Simulation summary

We ran r2SCAN+D3(BJ)-ATM+SOC on V2CSn MAX phase (P63/mmc) and found that its near-Fermi-level density of states (DOS, window half-width ≈ 0.2 eV) is 0.672 states/eV per atom. We ran DFT-r2SCAN on orthorhombic Bi2LaSb2(0 0 1) (Cmcm) (9.5 Å thick) (remark: doubtful) and found that its near-Fermi-level density of states (DOS, window half-width ≈ 0.2 eV) is 0.280 states/eV per atom. We ran DFT-HSE06 on a film with its surfaces parallel to the (001) planes of Nb3Ti3Zr (ca. 15 Å thick, in the ordered crystal's own setting, outermost Zr sites occupied by Ta) and found that its near-Fermi-level density of states (DOS, window half-width ≈ 0.2 eV) is 0.992 states/eV per atom. When trigonal RhRu4(10-11) (P-3m1) (9.3 Å thick) is calculated with WC, the near-Fermi-level density of states (DOS, window half-width ≈ 0.2 eV) is 1.295 states/eV per atom. We ran r2SCAN-L on LaCo2Ga5 (Immm) and found that its near-Fermi-level density of states (DOS, window half-width ≈ 0.2 eV) is 0.532 states/eV per atom. We ran DFT-r2SCAN on a film with its surfaces parallel to the (001) planes of In2CuLa (thickness ≈ 11 Å, indices referred to the ordered cell) and found that its near-Fermi-level density of states (DOS, window half-width ≈ 0.2 eV) is 0.636 states/eV per atom. When tetragonal Co2RhNb2(1 0 0) (P4/mbm) (13.5 Å thick) is calculated with BEEF-vdW, the near-Fermi-level density of states (DOS, window half-width ≈ 0.2 eV) is 0.969 states/eV per atom. We ran DFT-PBEsol on the (110) surface of Mn2FeGa (Fm-3m) (8.2 Å film) and found that its near-Fermi-level density of states (DOS, window half-width ≈ 0.2 eV) is 1.206 states/eV per atom, its DOS spin polarization near E_F is 18.61 % and its largest local spin magnetic moment μ_spin is 3.174 Bohr magnetons. When monoclinic PdZr2Se6 (C2/m) is calculated with DFT-r2SCAN, the near-Fermi-level density of states (DOS, window half-width ≈ 0.2 eV) is 0.327 states/eV per atom. When the (100) surface of LaAuGaAl2 (Imm2) (4.3 Å film) is calculated with DFT-r2SCAN (remark: doubtful), the near-Fermi-level density of states (DOS, window half-width ≈ 0.2 eV) is 0.498 states/eV per atom. When tetragonal IrW(1 1 0) (P4/mmm) (11.7 Å thick) is calculated with DFT (LDA), the near-Fermi-level density of states (DOS, window half-width ≈ 0.2 eV) is 0.752 states/eV per atom. When tetragonal Sn3RuY(1 0 0) (I4mm) (7.0 Å thick) is calculated with mBEEF (remark: doubtful: the cell's symmetry or starting geometry may have kept it from a lower structure), the near-Fermi-level density of states (DOS, window half-width ≈ 0.2 eV) is 0.642 states/eV per atom.